Calculated properties

Crystal; Space group; Case; Functional; Result
Mo7W; Im-3m; -3% uniaxial strain along [001]; DFT-PBEsol; calculated VBM–CBM gap 0.00 eV
tetragonal LaScAl2O6; I-42m; -; r2SCAN+rVV10; effective mass of electrons 1.31 m₀
monoclinic Al6P5As; Pm; -; DFT-PBEsol; formation enthalpy -0.55 eV/atom
orthorhombic ScNbMo2Fe2; Imm2; -1% axial strain in the [010] direction; DFT-PBE; volume per atom 15.4 Å3/atom